crystal  system  functional  remark  integral reaction energy at this coverage, averaged from zero coverage [eV]  average reaction energy from 7.4 per nm² to this coverage [eV]
tetragonal SrTiO<sub>3</sub>(001) with a SrO top layer, initially bare, after 9.9 HBr per nm² are adsorbed  reaction HBr(g) → HBr(surface, split or whole), 1.21 nm² supercell  r2SCAN+rVV10  not checked against measurements; a lower structure may exist; a rebuilt layer, which a real surface needn't reach  -1.86  -1.32